Simulation summary

| Crystal | System | Functional | Remark | Infrared intensity (per cell, field normal to the surface) [km/mol] |
|---|---|---|---|---|
| β-Si3N4(0001) with NH2 and NH coverages of 6.0 and 6.0 nm⁻² | band of the Si-N stretch of NH2 bonded to Si (mixed with the motion of the slab's own bonds; 2 modes per cell) at the reacting site before the step N-H* + SiMe2(NMe2)2 → N-SiMe2(NMe2)* + HNMe2, in-plane cell area of 1.5 nm² | rev-vdW-DF2 | not checked against measurements | 40 |
| Si(100)-(2×1), with one H on each dimer atom | band of the Si-H stretch of SiH bonded to three Si (one mode per cell) at the reacting site before the step Si-H* + HfCl4 → Si-HfCl3* + HCl, 1.2 nm² cell | PBEsol | not checked against measurements | 13 |
| amorphous SiO2 with 4.1 OH per nm² | band of the Si-O stretch of OH bonded to Si (mixed with the motion of the slab's own bonds; the higher in wavenumber of 2 such; one mode per cell) at the reacting site before the step O-H* + SiMe3Cl → O-SiMe2Cl* + CH4, 1.5 nm² cell | r²SCAN+rVV10 | not checked against measurements; one small patch, and a learned potential made the glass | 59 |
| (NH2 + H)/AlN(10-10) at full coverage (one NH2 atop each surface Al, one H atop each surface N) | band of the N-C stretch of CH3 bonded to N (the 3rd highest in wavenumber of 3 such; 2 modes per cell) at the reacting site after the step N-H* + Hf(NEtMe)4 → N-Hf(NEtMe)3* + HNEtMe, in-plane cell area of 0.9 nm² | PBEsol | not checked against measurements; the product may have lower forms | 6.1 |
| hydroxylated α-Al2O3(0001) with a bridging OH density of 15.3 nm⁻² | band of the O-Si stretch of SiH2 bonded to Cl and O (one mode per cell) at the reacting site after the step O-H* + SiH2Cl2 → O-SiH2Cl* + HCl, in-plane cell area of 1.4 nm² | r²SCAN+rVV10 | not checked against measurements; the product may have lower forms | 93 |
| clean Ru(0001) | band of the antisymmetric N-C stretch of CH3 bonded to N (mixed with the skeletal bend at Hf bonded to three N and three Ru; one mode per cell) at the reacting site after the step Hf(NMe2)4 → Hf(NMe2)3* + NMe2*, in-plane cell area of 1.0 nm² | rev-vdW-DF2 | not checked against measurements; the product may have lower forms | 4.4 |
| hydroxylated monoclinic HfO2(-111), with 2.3 terminal OH and 2.3 bridging OH per nm² | band of the rock of CH3 bonded to C (mixed with the C-C stretch of CH3 bonded to C; the lower in wavenumber of 2 such; one mode per cell) at the reacting site after the step OH* + EtSH → SEt* + H2O, 1.3 nm² cell | rev-vdW-DF2 | not checked against measurements; the product may have lower forms | 0.6 |